Simulation summary

With DFT (PBEsol), we obtain for the In_{Cu} defect in stannite-type Cu₂HgSnTe₄ (on 1 of 8 sublattice sites) a substitution energy of 0.4 eV.